Computed values

Within r2SCAN, PbMn₂Cl₆ in No. 162 (under uniaxial strain of +2% in the [0001] direction) (remark: doubtful) is found to have a me* of 1.16 m₀. Within SevenNet-0 (machine-learned potential), Cs₄BeAs₂ in No. 166 is found to have a formation enthalpy of -0.40 eV/atom. Within PBEsol, Mg₃Lu₄Al in No. 123 is found to have a V/N of 23.8 Å³/atom. Within SCAN, TaC₂ in No. 191 is found to have a calculated electronic band gap of 0.00 eV. Within r2SCAN, PtLi₈ in No. 139 (-1.2% (001) biaxial strain) (remark: doubtful) is found to have a unit cell dimension a of 8.563 Å, a cell parameter along the c axis of 4.107 Å, a distance from platinum to the closest atom in its first coordination shell of 2.661 Å and a d_max from Pt to its first coordination shell of 2.745 Å. AgCd2InSe4 in I-42m was studied in HSE06, where its calculated electronic band gap equals 1.20 eV. Ti₄CrN₄ in No. 87 (+2.4% (001) biaxial strain) was studied in r2SCAN, where its unit cell dimension a equals 6.749 Å, its cell parameter along the c axis equals 4.184 Å, its theoretical density equals 5.219 g/cm³, its mean nearest-neighbour (NN) spacing equals 2.028 Å, its distance from titanium to the closest atom in its first coordination shell equals 2.018 Å and its d_max from Ti to its first coordination shell equals 2.228 Å. In experiments on Ga2S3 (Cc), the band gap is 2.8 eV. Within HSE06, Ga₂S₃ in No. 8 is found to have a calculated smallest valence-to-conduction band gap at the same k-point of 2.610 eV. Within MS-B86bl, Ba6MgAu in I4/mmm is found to have a N(E) within ~0.2 eV of EF of 1.169 states/eV per atom. Within r2SCAN, TiMoRu₂ in No. 123 (+1.6% (100) biaxial strain) is found to have a cell parameter along the c axis of 6.652 Å, a theoretical density of 9.675 g/cm³, a mean nearest-neighbour (NN) spacing of 2.655 Å, a distance from titanium to the closest atom in its first coordination shell of 2.620 Å, a d_max from Ti to its first coordination shell of 2.620 Å and a strain perpendicular to the (100) plane of -1.180 %. Co₅B₂ in No. 65 was studied in mBEEF, where its total magnetic moment per atom equals 0.99 Bohr magnetons per atom. Within PET-OMat-S (machine-learned potential), Zn3HgS3Se in Amm2 (remark: without LO-TO splitting) is found to have a highest-frequency Γ mode without LO–TO splitting of 304 1/cm. Within r2SCAN, AuCuIn2Sn4 in P3m1 is found to have a calculated electronic band gap of 0.00 eV. Within HSE06, Li2Ba2AsBi in P-6m2 is found to have a calculated electronic band gap of 1.19 eV. Within MS1, NaScTe₂ in No. 166 is found to have a me* of 0.62 m₀. KAu2P in I-42d was studied in PBEsol (remark: without LO-TO splitting), where its highest-frequency Γ mode without LO–TO splitting equals 470 1/cm. Within r2SCAN, LiCu₂F₄ in No. 227 (using the LiAg₂F₄ cell parameters) is found to have a mean nearest-neighbour (NN) spacing of 2.162 Å and a ⟨d⟩ from the Cu site to its 6 NNs of 2.186 Å. MnFe₈Pt₂Pd in No. 38 (applied [001]–[010] shear of +4.5%) was studied in EV93 (remark: not the ground state; doubtful: the cells may differ in a second way, such as a distortion that only some of them made, so their differences needn't come from the stated change), where its N(E) within ~0.4 eV of EF equals 0.828 states/eV per atom. CClN in No. 129 was studied in r2SCAN+D3(BJ), where its me* equals 0.82 m₀. ZrLiGe in I4/mmm was studied in PET-OMat-S (machine-learned potential), where its formation enthalpy equals -0.59 eV/atom. Within PBEsol, CrTi₂MoN₄ in No. 160 (using the CrTi₂ZrN₄ cell parameters) is found to have a mean nearest-neighbour (NN) spacing of 2.101 Å and a ⟨d⟩ from the Mo site to its 6 NNs of 2.176 Å. Within r2SCAN, CaGe₂O₅ in No. 2 (-1.5% (001) biaxial strain) is found to have an E_strain of 4.885 meV atom⁻¹ and an average in-plane stress (tensile positive) of -4.305 GPa. Within CAM-B3LYP, B₆As₅Sb in No. 8 is found to have a calculated smallest valence-to-conduction band gap at the same k-point of 4.756 eV. Hg₂ZnS₂Se in No. 107 was studied in r2SCAN, where its theoretical density equals 8.100 g/cm³, its mean nearest-neighbour (NN) spacing equals 2.612 Å, its unit cell dimension a equals 3.855 Å, its cell parameter along the c axis equals 16.82 Å and its ⟨d⟩ from the Hg site to its 6 NNs equals 2.783 Å.